DFT results

Compound	Space group	Case	Theory	Remark	Result
cubic C	No. 227	vacancy-Si pair (Va_C–Si_C), charge 0, spin 1, about D3d symmetry	r2SCAN on HSE06 geometries	-	total carbon spin population 1.98 electrons; total silicon spin population 0.02 electrons
4H-SiC	-	defect pair of a F interstitial defect and a vanadium-on-Si substitution, 4H polytype, charge -2, spin 1, on the hexagonal site of Si, about Cs symmetry	r2SCAN on HSE06 geometries	-	total carbon spin population 0.01 electrons; total fluorine spin population 0.04 electrons; total silicon spin population 0.16 electrons; total vanadium spin population 1.80 electrons
HfO2	Pca21	C on O's site next to Si on Hf's site, charge -1, spin 1/2, on the O site with 4 Hf at a mean 2.18 Å, about C1 symmetry	r2SCAN on HSE06 geometries	this charge is never the stable one; the electron may be partly the host's own	total carbon spin population 0.70 electrons; total hafnium spin population 0.10 electrons; total oxygen spin population 0.19 electrons; total silicon spin population 0.00 electrons
monoclinic ZrO2	No. 14	La-C pair (La_Zr–C_O), charge 0, spin 1/2, on the O site with 4 Zr at a mean 2.21 Å, about C1 symmetry	r2SCAN on HSE06 geometries	-	total carbon spin population 0.58 electrons; total lanthanum spin population 0.03 electrons; total oxygen spin population 0.31 electrons; total zirconium spin population 0.09 electrons
ordered Hf0.5Zr0.5O2	No. 7	F-C pair (F_O–C_O), polar orthorhombic phase, Hf and Zr in alternate (001) planes, charge -2, spin 1/2, on the O site with 1 Hf and 2 Zr at a mean 2.11 Å and the O site with 2 Hf and 2 Zr at a mean 2.19 Å, about C1 symmetry	DD-PBE0 on HSE06 geometries	-	total carbon spin population 0.00 electrons; total fluorine spin population 0.02 electrons; total hafnium spin population 0.12 electrons; total oxygen spin population 0.29 electrons; total zirconium spin population 0.57 electrons
beta-Si3N4	-	Mg-C pair (Mg_Si–C_N), charge 0, spin 1/2, on the N site with 3 Si at a mean 1.73 Å, about C1 symmetry	hybrid DFT (HSE06)	-	total carbon spin population 0.68 electrons; total magnesium spin population 0.05 electrons; total nitrogen spin population 0.21 electrons; total silicon spin population 0.05 electrons